DFT results

According to HSE06+SOC, orthorhombic La2 O4 Pt1 (Cmce, No. 64) has an intrinsic Seebeck coefficient at 900 K with DOS scattering of -952 μV/K.
According to r²SCAN+SOC, hexagonal zinc oxide (P63mc, No. 186) (remark: The undoped crystal's own electrons and holes change the coefficient by 10 μV/K or more up to 10¹⁸ per cm³ at 900 K, and the second set's often at heavier doping and lower temperature too. Those values hang on the gap, and on giving electrons and holes the same relaxation time. r2SCAN usually makes a gap too narrow. HSE06 gives these bands a gap of 2.45 eV) has an intrinsic Seebeck coefficient at 900 K with DOS scattering of -620 μV/K.
At the r²SCAN+SOC level, orthorhombic Hg2 Mg1 S1 Se2 (Cmc21, No. 36) (remark: The undoped crystal's own electrons and holes change the coefficient by 10 μV/K or more up to 10¹⁸ per cm³ at 900 K, and the second set's often at heavier doping and lower temperature too. Those values hang on the gap, and on giving electrons and holes the same relaxation time. r2SCAN usually makes a gap too narrow. HSE06 gives these bands a gap of 1.21 eV) shows an intrinsic Seebeck coefficient at 600 K with DOS scattering of -625 μV/K and an intrinsic Seebeck coefficient at 900 K with DOS scattering of -406 μV/K.
According to r²SCAN+SOC, InSiTe3 (P-31m) (remark: The undoped crystal's own electrons and holes change the coefficient by 10 μV/K or more up to 10¹⁸ per cm³ at 600 K and up to 10¹⁹ at 900 K, and the second set's often at heavier doping and lower temperature too. Those values, of which some even have their sign reversed, hang on the gap, and on giving electrons and holes the same relaxation time. r2SCAN usually makes a gap too narrow. HSE06 gives these bands a gap of 0.81 eV) has an intrinsic Seebeck coefficient at 300 K with DOS scattering of 570 μV/K, an intrinsic Seebeck coefficient at 600 K with DOS scattering of 45 μV/K and an intrinsic Seebeck coefficient at 900 K with DOS scattering of -125 μV/K.
According to r²SCAN+SOC, monoclinic Cd2 Se1 Te3 Zn2 (C2, No. 5) has an intrinsic Seebeck coefficient at 600 K with DOS scattering of -960 μV/K and an intrinsic Seebeck coefficient at 900 K with DOS scattering of -641 μV/K.
According to r²SCAN+SOC, tetragonal In1 Rh2 Sb1 Ta2 (I-42d, No. 122) (remark: The undoped crystal's own electrons and holes change the coefficient by 10 μV/K or more up to 10¹⁹ per cm³ at 900 K, and the second set's often at heavier doping and lower temperature too. Those values hang on the gap, and on giving electrons and holes the same relaxation time. HSE06 gives these bands a gap of 1.21 eV) has an intrinsic Seebeck coefficient at 600 K with DOS scattering of -289 μV/K and an intrinsic Seebeck coefficient at 900 K with DOS scattering of -262 μV/K.
At the HSE06+SOC level, orthorhombic Ba1 Cu1 Sc1 Te3 (Cmcm, No. 63) shows an intrinsic Seebeck coefficient at 300 K with DOS scattering of 627 μV/K, an intrinsic Seebeck coefficient at 600 K with DOS scattering of 275 μV/K and an intrinsic Seebeck coefficient at 900 K with DOS scattering of 151 μV/K.
At the r²SCAN+SOC level, orthorhombic Au1 Ca2 N1 (Cmcm, No. 63) (remark: The undoped crystal's own electrons and holes change the coefficient by 10 μV/K or more up to 10²⁰ per cm³ at 300 K, up to 10²⁰ at 600 K and up to 10²¹ at 900 K, and the second set's often at heavier doping and lower temperature too. Those values, of which some even have their sign reversed, hang on the overlap, and on giving electrons and holes the same relaxation time. r2SCAN can close a real gap. HSE06 gives these bands no gap) shows an intrinsic Seebeck coefficient at 300 K with DOS scattering of -46 μV/K, an intrinsic Seebeck coefficient at 600 K with DOS scattering of -35 μV/K and an intrinsic Seebeck coefficient at 900 K with DOS scattering of -35 μV/K.
According to HSE06+SOC, rock-salt yttrium phosphide has an intrinsic Seebeck coefficient at 300 K with DOS scattering of -9 μV/K, an intrinsic Seebeck coefficient at 600 K with DOS scattering of -16 μV/K and an intrinsic Seebeck coefficient at 900 K with DOS scattering of -20 μV/K.
According to HSE06+SOC, PbCl2-type thorium disulfide (Pnma, No. 62) has an intrinsic Seebeck coefficient at 900 K with DOS scattering of -560 μV/K.
At the r²SCAN+SOC level, orthorhombic As1 La1 S1 (Pnma, No. 62) (remark: The undoped crystal's own electrons and holes change the coefficient by 10 μV/K or more up to 10¹⁸ per cm³ at 300 K, up to 10¹⁹ at 600 K and up to 10²⁰ at 900 K, and the second set's often at heavier doping and lower temperature too. Those values, of which some even have their sign reversed, hang on the gap, and on giving electrons and holes the same relaxation time. r2SCAN usually makes a gap too narrow. HSE06 gives these bands a gap of 0.11 eV) shows an intrinsic Seebeck coefficient at 300 K with DOS scattering of -21 μV/K, an intrinsic Seebeck coefficient at 600 K with DOS scattering of -30 μV/K and an intrinsic Seebeck coefficient at 900 K with DOS scattering of -33 μV/K.
At the r²SCAN+SOC level, Cd5Te4S (R3m) (remark: The undoped crystal's own electrons and holes change the coefficient by 10 μV/K or more up to 10¹⁸ per cm³ at 600 K and up to 10¹⁹ at 900 K, and the second set's often at heavier doping and lower temperature too. Those values hang on the gap, and on giving electrons and holes the same relaxation time. r2SCAN usually makes a gap too narrow. HSE06 gives these bands a gap of 0.84 eV) shows an intrinsic Seebeck coefficient at 300 K with DOS scattering of -781 μV/K, an intrinsic Seebeck coefficient at 600 K with DOS scattering of -410 μV/K and an intrinsic Seebeck coefficient at 900 K with DOS scattering of -284 μV/K.
At the HSE06+SOC level, half-Heusler MgCuSb shows an intrinsic Seebeck coefficient at 300 K with DOS scattering of -1 μV/K, an intrinsic Seebeck coefficient at 600 K with DOS scattering of -2 μV/K and an intrinsic Seebeck coefficient at 900 K with DOS scattering of -2 μV/K.
According to r²SCAN+SOC, rhombohedral Tb1 Te2 Tl1 (R-3m, No. 166) (remark: The undoped crystal's own electrons and holes change the coefficient by 10 μV/K or more up to 10¹⁸ per cm³ at 900 K, and the second set's often at heavier doping and lower temperature too. Those values hang on the gap, and on giving electrons and holes the same relaxation time. r2SCAN usually makes a gap too narrow. In the DFT code and without spin-orbit coupling, HSE06 gives these bands a gap of 0.94 eV) has an intrinsic Seebeck coefficient at 600 K with DOS scattering of 512 μV/K and an intrinsic Seebeck coefficient at 900 K with DOS scattering of 337 μV/K.
At the r²SCAN+SOC level, hexagonal Ag1 La1 Pb1 (P63mc, No. 186) (remark: The undoped crystal's own electrons and holes change the coefficient by 10 μV/K or more up to 10²⁰ per cm³ at 300 K, up to 10²⁰ at 600 K and up to 10²⁰ at 900 K, and the second set's often at heavier doping and lower temperature too. Those values, of which some even have their sign reversed, hang on the overlap, and on giving electrons and holes the same relaxation time. r2SCAN can close a real gap) shows an intrinsic Seebeck coefficient at 300 K with DOS scattering of 93 μV/K, an intrinsic Seebeck coefficient at 600 K with DOS scattering of 45 μV/K and an intrinsic Seebeck coefficient at 900 K with DOS scattering of 20 μV/K.
At the r²SCAN+SOC level, trigonal potassium nickel(IV) periodate (P312, No. 149) (remark: The holes are so heavy that they may hop rather than move in bands, which the calculation assumes) shows an intrinsic Seebeck coefficient at 900 K with DOS scattering of -294 μV/K.
At the HSE06+SOC level, orthorhombic Pt1 Rb2 Te2 (Immm, No. 71) shows an intrinsic Seebeck coefficient at 900 K with DOS scattering of -520 μV/K.
At the r²SCAN+SOC level, ilmenite silver antimonate (R-3, No. 148) (remark: The undoped crystal's own electrons and holes change the coefficient by 10 μV/K or more up to 10¹⁹ per cm³ at 600 K and up to 10²⁰ at 900 K, and the second set's often at heavier doping and lower temperature too. Those values, of which some even have their sign reversed, hang on the gap, and on giving electrons and holes the same relaxation time. r2SCAN usually makes a gap too narrow. HSE06 gives these bands a gap of 1.79 eV) shows an intrinsic Seebeck coefficient at 600 K with DOS scattering of -456 μV/K and an intrinsic Seebeck coefficient at 900 K with DOS scattering of -288 μV/K.
At the HSE06+SOC level, tetragonal Ag2 Mg1 Se4 Sn1 (I-4, No. 82) shows an intrinsic Seebeck coefficient at 900 K with DOS scattering of -710 μV/K.
At the r²SCAN+SOC level, rhombohedral tin triphosphide (R-3m, No. 166) (remark: The undoped crystal's own electrons and holes change the coefficient by 10 μV/K or more up to 10²¹ per cm³ at 300 K, up to 10²¹ at 600 K and up to 10²¹ at 900 K, and the second set's often at heavier doping and lower temperature too. Those values hang on the overlap, and on giving electrons and holes the same relaxation time. r2SCAN can close a real gap. HSE06 gives these bands no gap) shows an intrinsic Seebeck coefficient at 300 K with DOS scattering of 7 μV/K, an intrinsic Seebeck coefficient at 600 K with DOS scattering of 12 μV/K and an intrinsic Seebeck coefficient at 900 K with DOS scattering of 14 μV/K.
According to r²SCAN+SOC, orthorhombic palladium phosphide sulfide (Pbcn, No. 60) (remark: The undoped crystal's own electrons and holes change the coefficient by 10 μV/K or more up to 10¹⁹ per cm³ at 900 K, and the second set's often at heavier doping and lower temperature too. Those values, of which some even have their sign reversed, hang on the gap, and on giving electrons and holes the same relaxation time. r2SCAN usually makes a gap too narrow. HSE06 gives these bands a gap of 1.80 eV) has an intrinsic Seebeck coefficient at 600 K with DOS scattering of -734 μV/K and an intrinsic Seebeck coefficient at 900 K with DOS scattering of -479 μV/K.
At the hybrid DFT (HSE06) level, DyNiBi (F-43m) shows an intrinsic Seebeck coefficient at 300 K with DOS scattering of 481 μV/K, an intrinsic Seebeck coefficient at 600 K with DOS scattering of 254 μV/K and an intrinsic Seebeck coefficient at 900 K with DOS scattering of 176 μV/K.
At the HSE06+SOC level, monoclinic Ag2 Hg1 S3 Se1 Sn1 (Cm, No. 8) shows an intrinsic Seebeck coefficient at 600 K with DOS scattering of -680 μV/K and an intrinsic Seebeck coefficient at 900 K with DOS scattering of -442 μV/K.
According to r²SCAN+SOC, In2Te3 (I41md) has an intrinsic Seebeck coefficient at 900 K with DOS scattering of 300 μV/K.